Task: estimate the DFT-r2SCAN result for Ba1 O3 Pt1 (C2/m).
Answer: nearest neighbours (Pt–O) 2.02 Å and nearest neighbours (Ba–O) 2.53 Å

Q: What does DFT-r2SCAN give for Fe1 Mn1 Ni6 (P4/mmm)?
A: The nearest neighbours (Fe–Ni) is 2.47 Å, the nearest neighbours (Ni–Ni) is 2.47 Å and the nearest neighbours (Mn–Ni) is 2.50 Å.

Q: What does r²SCAN+rVV10 give for TaTe3 (P21/m)?
A: The nearest neighbours (Ta–Te) is 2.82 Å.

Q: What does r²SCAN+U give for Sr2FeSbO6 (Fm-3m)?
A: The nearest neighbours (Sb–O) is 1.97 Å, the nearest neighbours (Fe–O) is 2.00 Å and the nearest neighbours (Sr–O) is 2.81 Å.

Q: What does DFT-r2SCAN give for Al2 Co1 Zr1 (Pnma)?
A: The nearest neighbours (Co–Al) is 2.41 Å and the nearest neighbours (Zr–Co) is 2.59 Å.

Q: What does DFT-r2SCAN give for Hf1 Mo1 Rh1 Ti1 (F-43m)?
A: The nearest neighbours (Hf–Mo) is 2.76 Å, the nearest neighbours (Hf–Rh) is 2.76 Å and the nearest neighbours (Ti–Mo) is 2.76 Å.

Q: What does DFT-r2SCAN give for Ba3Al2O5Cl2 (I213)?
A: The nearest neighbours (Al–O) is 1.73 Å, the nearest neighbours (Ba–O) is 2.56 Å and the nearest neighbours (O–Cl) is 3.12 Å.

Task: estimate the DFT-r2SCAN result for Sc5AlSn3 (P63/mcm).
Answer: nearest neighbours (Sc–Al) 2.79 Å, nearest neighbours (Sc–Sn) 2.95 Å and nearest neighbours (Sc–Sc) 3.05 Å

Q: What does r²SCAN+rVV10 give for BaSr2PbBr8 (Pmmm)?
A: The nearest neighbours (Pb–Br) is 3.16 Å, the nearest neighbours (Sr–Br) is 3.18 Å and the nearest neighbours (Ba–Br) is 3.27 Å.

Q: What does r²SCAN+rVV10 give for Ba1 Mg1 Sn1 Te3 (P21/m)?
A: The nearest neighbours (Mg–Te) is 2.74 Å, the nearest neighbours (Sn–Te) is 2.95 Å and the nearest neighbours (Ba–Te) is 3.47 Å.

Task: estimate the r²SCAN+rVV10 result for Bi1 I6 K2 Rb1 (R3).
Answer: nearest neighbours (Bi–I) 3.08 Å, nearest neighbours (K–I) 3.44 Å and nearest neighbours (Rb–I) 3.52 Å

Task: estimate the DFT-r2SCAN result for Cu1 In1 Ni1 Zr1 (F-43m).
Answer: nearest neighbours (Ni–In) 2.74 Å, nearest neighbours (Zr–Cu) 2.74 Å and nearest neighbours (Zr–Ni) 2.74 Å

Q: What does DFT-r2SCAN give for Al2 Ga5 (C2/c)?
A: The nearest neighbours (Ga–Al) is 2.68 Å and the nearest neighbours (Ga–Ga) is 2.74 Å.

Task: estimate the DFT-r2SCAN result for Ba2Ga6O11 (Pnnm).
Answer: nearest neighbours (Ga–O) 1.82 Å and nearest neighbours (Ba–O) 2.63 Å

Task: estimate the DFT-r2SCAN result for Al5 Ga1 Ru6 (Immm).
Answer: nearest neighbours (Ru–Al) 2.57 Å and nearest neighbours (Ru–Ga) 2.58 Å

Task: estimate the r²SCAN+rVV10 result for C10H8N2O7P2Sn3 (P-1).
Answer: nearest neighbours (H–C) 1.08 Å, nearest neighbours (N–C) 1.33 Å, nearest neighbours (C–C) 1.39 Å, nearest neighbours (P–O) 1.52 Å and nearest neighbours (Sn–O) 2.09 Å

Task: estimate the r²SCAN+rVV10 result for Rb2SiBr6 (Fm-3m).
Answer: nearest neighbours (Si–Br) 2.41 Å and nearest neighbours (Rb–Br) 3.64 Å

Task: estimate the r²SCAN+rVV10 result for NH4La(C2O4)2 (P21/c).
Answer: nearest neighbours (N–H) 1.02 Å, nearest neighbours (C–O) 1.25 Å and nearest neighbours (La–O) 2.48 Å

Q: What does r²SCAN+U give for CuV3(PO4)4 (Pm)?
A: The nearest neighbours (P–O) is 1.50 Å, the nearest neighbours (Cu–O) is 1.86 Å and the nearest neighbours (V–O) is 1.89 Å.

Q: What does r²SCAN+rVV10 give for K2PdBr4F2 (C2/m)?
A: The nearest neighbours (Pd–F) is 1.95 Å, the nearest neighbours (Pd–Br) is 2.47 Å and the nearest neighbours (K–F) is 2.66 Å.

Task: estimate the DFT-r2SCAN result for C3 W2 Y4 Zn3 (C2/c).
Answer: nearest neighbours (W–C) 2.07 Å, nearest neighbours (Zn–Zn) 2.44 Å and nearest neighbours (Y–C) 2.50 Å

Task: estimate the r²SCAN+rVV10 result for SrCuInSe3 (P21/m).
Answer: nearest neighbours (Cu–Se) 2.44 Å, nearest neighbours (In–Se) 2.69 Å and nearest neighbours (Sr–Se) 3.15 Å

Task: estimate the DFT-r2SCAN result for eta-UO3.
Answer: nearest neighbours (U–O) 1.84 Å

Q: What does DFT-r2SCAN give for Al4 Pd3 Y2 Zn1 (P-4m2)?
A: The nearest neighbours (Pd–Al) is 2.45 Å, the nearest neighbours (Zn–Al) is 2.52 Å and the nearest neighbours (Y–Al) is 3.19 Å.

Task: estimate the DFT-r2SCAN result for Al2 Ir2 Mg1 Ni1 Ti2 (P-4m2).
Answer: nearest neighbours (Ir–Al) 2.61 Å, nearest neighbours (Ni–Al) 2.61 Å, nearest neighbours (Ti–Ir) 2.62 Å, nearest neighbours (Ti–Ni) 2.62 Å and nearest neighbours (Mg–Ti) 2.68 Å

Q: What does r²SCAN+U give for Co1 Np1 O6 Sr2 (P21/c)?
A: The nearest neighbours (Np–O) is 2.06 Å, the nearest neighbours (Co–O) is 2.09 Å and the nearest neighbours (Sr–O) is 2.53 Å.

Q: What does r²SCAN+rVV10 give for Cu2 Pu1 Rb2 Se4 (C2/m)?
A: The nearest neighbours (Cu–Se) is 2.44 Å, the nearest neighbours (Pu–Se) is 2.83 Å and the nearest neighbours (Rb–Se) is 3.39 Å.

Task: estimate the DFT-r2SCAN result for Au3GeBi2 (Imm2).
Answer: nearest neighbours (Au–Ge) 2.59 Å and nearest neighbours (Au–Bi) 2.99 Å

Q: What does r²SCAN+rVV10 give for Ba3 Ce1 S6 Ti1 (R-3c)?
A: The nearest neighbours (Ti–S) is 2.53 Å, the nearest neighbours (Ce–S) is 2.83 Å and the nearest neighbours (Ba–S) is 3.17 Å.

Task: estimate the r²SCAN+rVV10 result for C17H15CuNO4 (P-1).
Answer: nearest neighbours (H–C) 1.08 Å, nearest neighbours (C–O) 1.26 Å, nearest neighbours (N–C) 1.30 Å, nearest neighbours (C–C) 1.37 Å and nearest neighbours (Cu–O) 1.97 Å

Task: estimate the DFT-r2SCAN result for Bi3 Br2 O4 Tl1 (Amm2).
Answer: nearest neighbours (Bi–O) 2.20 Å, nearest neighbours (Tl–O) 2.71 Å, nearest neighbours (Bi–Br) 3.34 Å and nearest neighbours (Tl–Br) 3.41 Å

Task: estimate the r²SCAN+rVV10 result for In1 P5 (Pmc21).
Answer: nearest neighbours (P–P) 2.15 Å and nearest neighbours (In–P) 2.82 Å